First-principles data

Formula  Symmetry  Case  Method  Calculated smallest direct gap [eV]
Ba2PbTiO6  Fm-3m  at 5 GPa  GGA-PBEsol  1.884
In2AlN3  Cmc21  -2.4% biaxial strain in the (100) plane  HSE  2.041